According to r2SCAN meta-GGA, a Ga atom (bonded to 4 O; 3.47 Å from the defect) at an O vacancy (charge 0; the missing O was bonded to 2 In and 1 Ga; nearest metals In at 1.9 Å, In at 1.9 Å, Ga at 3.0 Å, In at 3.1 Å and Ga at 3.5 Å) in amorphous InGaZnO4 (remark: not checked against measurements; a learned potential made the glass; with the core hole its sign may differ) has an initial-state Ga 1s binding-energy shift (relative to its element's mean in the defect-free film) of 0.07 eV and an initial-state Ga 1s binding-energy shift (relative to the same atom without the defect) of 0.10 eV.